First-principles data

We ran r2SCAN with half a core hole on an O atom (neighbours In at 2.06 Å (which has 4 O), In at 2.16 Å (5 O), Zn at 2.16 Å (4 O), In at 2.34 Å (6 O); 2.42 Å from the defect) at an O vacancy (charge +2; the missing O was bonded to 2 In and 2 Zn; nearest metals Zn at 1.9 Å, Zn at 2.3 Å, In at 2.3 Å, In at 3.0 Å and Zn at 3.3 Å) in underdense amorphous InGaZnO4 of density 4.75 g/cm³ (remark: such values missed their lab check; a learned potential made the glass; the structure isn't a minimum in HSE06; includes a lasting rearrangement of the glass) and found that its O K-edge NEXAFS onset shift referenced to the same atom without the defect is -0.43 eV and its O K-edge absorption centroid shift relative to the same atom without the defect is -0.45 eV.
When an O atom (of a hydroxyl; neighbours Zn at 1.93 Å (which has 4 O), Zn at 2.01 Å (4 O); H at 0.970 Å; 0.97 Å from the defect) at interstitial H (charge +1; as a hydroxyl; nearest metals Zn at 2.5 Å, Zn at 2.7 Å, Zn at 2.8 Å, Ga at 2.8 Å and Ga at 3.1 Å) in amorphous oxide of Ga and Zn in the atomic ratio 1:2 is calculated with r2SCAN with half a core hole (remark: such values missed their lab check; a learned potential made the glass; includes a lasting rearrangement of the glass), the O K-edge NEXAFS onset shift referenced to the same atom without the defect is 1.58 eV and the O K-edge absorption centroid shift relative to the same atom without the defect is 1.34 eV.
We ran r2SCAN with half a core hole on an O atom (neighbours In at 2.11 Å (which has 5 O), In at 2.15 Å (6 O), In at 2.23 Å (4 O), In at 2.38 Å (6 O); 1.89 Å from the defect) at an O vacancy (charge 0; the missing O was bonded to 3 In; nearest metals In at 2.1 Å, In at 2.2 Å, In at 2.8 Å, In at 3.6 Å and In at 3.6 Å) in amorphous In-Ga-Zn-O (In:Ga:Zn = 10:1:1) (remark: such values missed their lab check; a learned potential made the glass; it may ionize in a larger cell; includes a lasting rearrangement of the glass) and found that its O K-edge NEXAFS onset shift referenced to the same atom without the defect is -0.55 eV and its O K-edge absorption centroid shift relative to the same atom without the defect is -0.26 eV.
When an O atom (neighbours Zn at 1.93 Å (which has 3 O), Zn at 1.94 Å (4 O), Zn at 2.01 Å (4 O), Zn at 2.13 Å (4 O); 1.95 Å from the defect) at an O vacancy (charge +2; the missing O was bonded to 4 Zn; nearest metals Zn at 2.1 Å, Zn at 2.4 Å, Zn at 2.5 Å, Zn at 3.1 Å and Zn at 3.2 Å) in amorphous oxide of In and Zn in the atomic ratio 1:5 is calculated with r2SCAN with a full core hole (remark: such values missed their lab check; a learned potential made the glass; includes a lasting rearrangement of the glass), the O K-edge NEXAFS onset shift referenced to the same atom without the defect is 0.26 eV and the O K-edge absorption centroid shift relative to the same atom without the defect is -0.38 eV.
When a hydroxyl's O at interstitial H (charge +1) in amorphous In-Ga-Zn oxide (In:Ga:Zn = 2:1:2) is calculated with r2SCAN with a full core hole (remark: such values missed their lab check; a learned potential made the glass; some sites aren't minima in HSE06; some sites include a lasting rearrangement of the glass), the site-averaged O K-edge onset shift ΔE_onset (28 sites, relative to the same atom in the defect-free cell) is 1.76 eV, the lowest value over 28 sites of the oxygen K-edge X-ray absorption onset shift, referenced to the same atom without the defect is 1.05 eV, the ΔE_onset (O K-edge XAS, same atom with defect minus without, max over 28 sites) is 2.55 eV, the site-to-site variation in the shift of the oxygen K-edge onset (1σ, 28 sites) is 0.43 eV, the O K-edge XAS onset shift versus the same atom in the defect-free cell, averaged over 4 sites with 2 In neighbours is 1.81 eV and the mean change in the oxygen K-edge X-ray absorption onset energy of the same atom on introducing the defect (3 sites coordinated to 2 In and 1 Ga) is 1.72 eV.
We ran r2SCAN with a full core hole on an O atom (neighbours Ga at 1.77 Å (which has 4 O), Zn at 1.89 Å (3 O), Zn at 1.97 Å (4 O); 2.94 Å from the defect) at an O vacancy (charge +2; the missing O was bonded to 3 Ga; nearest metals Ga at 2.3 Å, Ga at 2.3 Å, Ga at 2.9 Å, Zn at 3.0 Å and Ga at 3.0 Å) in amorphous In-Ga-Zn oxide (In:Ga:Zn = 1:4:1) (remark: such values missed their lab check; a learned potential made the glass; includes a lasting rearrangement of the glass) and found that its O K-edge NEXAFS onset shift referenced to the same atom without the defect is -0.19 eV and its O K-edge absorption centroid shift relative to the same atom without the defect is 0.25 eV.
When an O atom (neighbours In at 2.07 Å (which has 5 O), In at 2.12 Å (6 O), In at 2.15 Å (6 O); 2.21 Å from the defect) at an O vacancy (charge +2; the missing O was bonded to 3 In; nearest metals In at 2.0 Å, In at 2.1 Å, In at 2.2 Å, In at 3.4 Å and In at 3.6 Å) in non-crystalline In2O3 is calculated with r2SCAN with half a core hole (remark: such values missed their lab check; a learned potential made the glass), the O K-edge NEXAFS onset shift referenced to the same atom without the defect is -0.11 eV and the O K-edge absorption centroid shift relative to the same atom without the defect is -0.24 eV.
When a hydroxyl's O at interstitial H (charge +1) in amorphous In-Ga-Zn-O (In:Ga:Zn = 1:2:1) is calculated with r2SCAN with a full core hole (remark: such values missed their lab check; a learned potential made the glass; some sites include a lasting rearrangement of the glass), the site-averaged O K-edge onset shift ΔE_onset (32 sites, relative to the same atom in the defect-free cell) is 1.77 eV, the lowest value over 32 sites of the oxygen K-edge X-ray absorption onset shift, referenced to the same atom without the defect is 0.85 eV, the ΔE_onset (O K-edge XAS, same atom with defect minus without, max over 32 sites) is 2.44 eV, the site-to-site variation in the shift of the oxygen K-edge onset (1σ, 32 sites) is 0.40 eV, the O K-edge XAS onset shift versus the same atom in the defect-free cell, averaged over 8 sites with 2 Ga neighbours is 1.64 eV and the mean change in the oxygen K-edge X-ray absorption onset energy of the same atom on introducing the defect (5 sites coordinated to 1 Ga and 1 Zn) is 1.82 eV.
We ran r2SCAN with a full core hole on an O atom (neighbours Ga at 1.88 Å (which has 5 O), Ga at 2.01 Å (6 O), In at 2.17 Å (6 O), In at 2.34 Å (6 O); 2.69 Å from the defect) at an O vacancy (charge +2; the missing O was bonded to 1 In and 2 Ga; nearest metals Ga at 2.1 Å, In at 2.1 Å, Ga at 2.2 Å, Ga at 2.6 Å and Ga at 3.4 Å) in amorphous In-Ga oxide (In:Ga = 1:2) (remark: such values missed their lab check; a learned potential made the glass) and found that its O K-edge NEXAFS onset shift referenced to the same atom without the defect is 0.03 eV and its O K-edge absorption centroid shift relative to the same atom without the defect is -0.37 eV.
When an O atom (of a hydroxyl; neighbours Zn at 2.09 Å (which has 4 O), In at 2.16 Å (6 O), In at 2.32 Å (5 O); H at 0.995 Å; 1.0 Å from the defect) at interstitial H (charge +1; as a hydroxyl; nearest metals Zn at 2.5 Å, Zn at 2.5 Å, In at 2.7 Å, In at 2.7 Å and In at 2.7 Å) in amorphous In-Ga-Zn-O (In:Ga:Zn = 1:1:2) is calculated with r2SCAN with half a core hole (remark: such values missed their lab check; a learned potential made the glass; includes a lasting rearrangement of the glass), the O K-edge NEXAFS onset shift referenced to the same atom without the defect is 1.68 eV and the O K-edge absorption centroid shift relative to the same atom without the defect is 1.29 eV.
When the O atom (of those within 4 Å) whose 1s level changes most at an O vacancy (charge +2) in amorphous In-Ga-Zn-O (In:Ga:Zn = 1:3:6) is calculated with r2SCAN with half a core hole (remark: such values missed their lab check; a learned potential made the glass; some sites aren't minima in HSE06; most sites include a lasting rearrangement of the glass), the site-averaged O K-edge onset shift ΔE_onset (37 sites, relative to the same atom in the defect-free cell) is -0.17 eV, the lowest value over 37 sites of the oxygen K-edge X-ray absorption onset shift, referenced to the same atom without the defect is -1.35 eV, the ΔE_onset (O K-edge XAS, same atom with defect minus without, max over 37 sites) is 0.54 eV, the site-to-site variation in the shift of the oxygen K-edge onset (1σ, 37 sites) is 0.46 eV, the mean change in the oxygen K-edge X-ray absorption onset energy of the same atom on introducing the defect (4 sites coordinated to 2 Ga and 1 Zn) is -0.16 eV and the mean change in the oxygen K-edge X-ray absorption onset energy of the same atom on introducing the defect (3 sites coordinated to 2 Ga and 2 Zn) is 0.11 eV.
We ran LAK with a full core hole on r2SCAN geometries on an O atom (neighbours Ga at 1.87 Å (which has 4 O), Ga at 1.90 Å (4 O), Ga at 2.03 Å (4 O); 2.38 Å from the defect) at an O vacancy (charge 0; the missing O was bonded to 1 In and 2 Ga; nearest metals Ga at 1.4 Å, In at 1.7 Å, Ga at 2.6 Å, Ga at 3.5 Å and Ga at 3.5 Å) in amorphous oxide of In and Ga in the atomic ratio 1:5 (remark: such values missed their lab check; a learned potential made the glass; includes a lasting rearrangement of the glass) and found that its O K-edge NEXAFS onset shift referenced to the same atom without the defect is -0.03 eV and its O K-edge absorption centroid shift relative to the same atom without the defect is 0.13 eV.
We ran r2SCAN with a full core hole on an O atom (of a hydroxyl; neighbours Ga at 1.84 Å (which has 4 O), Ga at 1.95 Å (5 O); H at 0.977 Å; 0.98 Å from the defect) at interstitial H (charge +1; as a hydroxyl; nearest metals Ga at 2.4 Å, Ga at 2.4 Å, Ga at 2.8 Å, Zn at 2.9 Å and Ga at 3.0 Å) in amorphous Ga-Zn oxide (Ga:Zn = 5:1) (remark: such values missed their lab check; a learned potential made the glass) and found that its O K-edge NEXAFS onset shift referenced to the same atom without the defect is 3.07 eV and its O K-edge absorption centroid shift relative to the same atom without the defect is 1.27 eV.
When the O atom (of those within 4 Å) whose 1s level changes most at an O vacancy (charge +2) in amorphous In-Ga-Zn-O (In:Ga:Zn = 5:1:3) is calculated with r2SCAN with a full core hole (remark: such values missed their lab check; a learned potential made the glass; some sites aren't minima in HSE06; some sites include a lasting rearrangement of the glass), the site-averaged O K-edge onset shift ΔE_onset (27 sites, relative to the same atom in the defect-free cell) is -0.20 eV, the lowest value over 27 sites of the oxygen K-edge X-ray absorption onset shift, referenced to the same atom without the defect is -0.90 eV, the ΔE_onset (O K-edge XAS, same atom with defect minus without, max over 27 sites) is 0.56 eV, the site-to-site variation in the shift of the oxygen K-edge onset (1σ, 27 sites) is 0.38 eV, the mean change in the oxygen K-edge X-ray absorption onset energy of the same atom on introducing the defect (6 sites coordinated to 2 In and 2 Zn) is -0.33 eV and the mean change in the oxygen K-edge X-ray absorption onset energy of the same atom on introducing the defect (5 sites coordinated to 3 In and 1 Zn) is -0.01 eV.
We ran r2SCAN with a full core hole on an O atom (neighbours Ga at 1.80 Å (which has 4 O), Zn at 1.95 Å (4 O), Zn at 1.98 Å (4 O); 3.4 Å from the defect) at an O vacancy (charge 0; the missing O was bonded to 2 Ga and 1 Zn; nearest metals Ga at 1.5 Å, Ga at 1.7 Å, Zn at 2.5 Å, Ga at 3.5 Å and Ga at 3.8 Å) in amorphous Ga-Zn oxide (Ga:Zn = 1:1) (remark: such values missed their lab check; a learned potential made the glass) and found that its O K-edge NEXAFS onset shift referenced to the same atom without the defect is -0.35 eV and its O K-edge absorption centroid shift relative to the same atom without the defect is 0.15 eV.
We ran r2SCAN with half a core hole on an O atom (neighbours Ga at 1.82 Å (which has 4 O), Zn at 1.90 Å (3 O), Zn at 1.95 Å (4 O); 3.13 Å from the defect) at an O vacancy (charge 0; the missing O was bonded to 3 Zn; nearest metals Zn at 1.6 Å, Zn at 1.7 Å, Zn at 2.1 Å, Zn at 3.0 Å and Zn at 3.0 Å) in amorphous In-Ga-Zn-O (In:Ga:Zn = 1:1:4) (remark: such values missed their lab check; a learned potential made the glass) and found that its O K-edge NEXAFS onset shift referenced to the same atom without the defect is -0.73 eV and its O K-edge absorption centroid shift relative to the same atom without the defect is 0.11 eV.